Simulation summary

crystal & space group & case & theory & remark & isotropic ¹⁷O hyperfine coupling a [MHz] & axial ¹⁷O hyperfine coupling b (A∥ = a + 2b) [MHz] & quadrupole coupling eQVzz/h of ¹⁷O [MHz] & net spin on the atom (in its Voronoi cell) [electrons] \\
\hline
baddeleyite-type HfO2 & - & Se on the O site, charge +3, spin 1/2, on the O site with 3 Hf at a mean 2.08 Å, about C1 symmetry, nucleus: O with 4 Hf at 2.12 to 2.39 Å, 3.14 Å from the atom with the most spin & PBEsol on HSE06 geometries & this charge is never the stable one & -4.83 & -4.72 & -0.68 & 0.037 \\
ordered Hf0.5Zr0.5O2 & Pc & pair made of C on the O site and Ga on the Hf site, polar orthorhombic phase, Hf and Zr in alternate (001) planes, charge 0, spin 1/2, on the O site with 2 Hf and 1 Zr at a mean 2.11 Å, about C1 symmetry, nucleus: O with 1 C at 1.44 Å, 1 Hf at 2.11 Å and 2 Zr at 2.24 to 2.83 Å, 1.44 Å from the atom with the most spin & PBEsol on HSE06 geometries & this charge is never the stable one & -0.79 & -12.4 & -6.90 & 0.077 \\